La3Ir3Sb4 (space group I-43d), 193Ir Mössbauer spectrum | DFT (r2SCAN) | δ(Ir) relative to metallic Ir 0.09 mm/s
monoclinic FeRh<sub>2</sub>Ir (space group #8), 193Ir Mössbauer effect | DFT (r2SCAN) | δ(Ir) relative to metallic Ir 0.76 mm/s
MgIrSn (space group P4/nmm), 193Ir Mössbauer spectrum | DFT (r2SCAN) | δ(Ir) relative to metallic Ir -0.71 mm/s
cubic FeRuIrAl (space group #216), 193Ir Mössbauer effect | DFT (r2SCAN) | δ(Ir) relative to metallic Ir -0.06 mm/s | Ir Mössbauer ΔE<sub>Q</sub> 0.00 mm/s